First-principles data

We ran PET-MAD-S 1.6 (machine-learned potential) on ScZr4Mg (space group Cmmm, no. 65) and found that its formation energy is 0.06 eV/atom.

We ran OFR2 on Hf2VNbN4 (space group P3m1, no. 156) (remark: doubtful: it includes the strain energy of another functional's geometry) and found that its formation energy is -1.56 eV/atom.